Simulation summary

Compound  Space group  Functional  Remark  Mean altermagnetic spin-splitting energy calculated with the HSE06 hybrid functional [eV]
trigonal Fe2Se3 (diiron triselenide)  P-3m1  a test of r2SCAN's magnetic order (no splitting calculated)  -  0.000
triclinic BiBeRuO5  P-1  a test of r2SCAN's magnetic order (no splitting calculated)  not an altermagnet, but too close in energy to one to be ranked  0.000
orthorhombic AlV2O4  Imma  HSE  -  0.047
(NO2)Cu2F5  C2/c  HSE  -  0.071
La2Mo2O7  I41/a  a test of r2SCAN+U's magnetic order (no splitting calculated)  not an altermagnet  0.000
tetragonal Mn2SiO4 (dimanganese silicate)  I-42d  HSE  -  0.032
tetragonal FeF5  I41md  a study of an altermagnet's splitting in HSE06 (with r2SCAN+U's k-mesh correction)  from a coarse k-mesh  0.026
tetragonal ZrTcO4  I-4m2  a test of r2SCAN's magnetic order (no splitting calculated)  not an altermagnet  0.000
CoMnO4  I41md  a test of r2SCAN's magnetic order (no splitting calculated)  -  0.000
NaMnMoO4F  C2/c  HSE  -  0.091
MnRuO4  I41md  HSE  -  0.145
CaCu3Ge4O12  Im-3  a test of r2SCAN+U's magnetic order (no splitting calculated)  not an altermagnet  0.000
tetragonal V4O5  P41  HSE  -  0.046
Ag2CuF6  P21/c  HSE  -  0.054
tetragonal Mn4As2HBr  P-4m2  HSE  -  0.458
rhombohedral MoBr3 (molybdenum(III) bromide)  R-3c  a study of an altermagnet's splitting in HSE06 (with r2SCAN+rVV10's k-mesh correction)  from a coarse k-mesh  0.045
K2CuCo2(SH)S3  Aem2  a study of an altermagnet's splitting in HSE06 (with r2SCAN's k-mesh correction)  from a coarse k-mesh  0.073
triclinic Li13Mn17O40  P-1  a test of r2SCAN+U's magnetic order (no splitting calculated)  not an altermagnet  0.000
MnTeCl6  Pnn2  a test of r2SCAN+rVV10's magnetic order (no splitting calculated)  -  0.000
orthorhombic LuSc3Mo2N6  C222  HSE  -  0.042
monoclinic ScOsO4  P2/c  a test of r2SCAN's magnetic order (no splitting calculated)  not an altermagnet  0.000
monoclinic Na2CuCoF7  C2/c  HSE  -  0.073
monoclinic MnVSiO5  Cc  HSE  -  0.061
Y8MnFe4Sc2GaO24  P21/c  a test of r2SCAN's magnetic order (no splitting calculated)  not an altermagnet  0.000
CoIBr  I212121  a study of an altermagnet's splitting in HSE06 (with r2SCAN+rVV10's k-mesh correction)  from a coarse k-mesh  0.079
perovskite sodium trifluoromanganate  -  a study of an altermagnet's splitting in HSE06 (with r2SCAN+U's k-mesh correction)  from a coarse k-mesh  0.002
tetragonal Y2Cu2O5  I41/amd  a study of an altermagnet's splitting in HSE06 (with r2SCAN's k-mesh correction)  from a coarse k-mesh  0.101
NaMn3CrTe5  Ama2  a study of an altermagnet's splitting in HSE06 (with r2SCAN's k-mesh correction)  from a coarse k-mesh  0.108
monoclinic Mn(SO4)(OH)  C2/c  a test of r2SCAN+U's magnetic order (no splitting calculated)  -  0.000
trigonal Li3YMn2Zr2N6  P3m1  a test of r2SCAN's magnetic order (no splitting calculated)  not an altermagnet  0.000
monoclinic V3O4  C2/c  HSE  -  0.047
orthorhombic LiV2O4  Imma  a test of r2SCAN+U's magnetic order (no splitting calculated)  -  0.000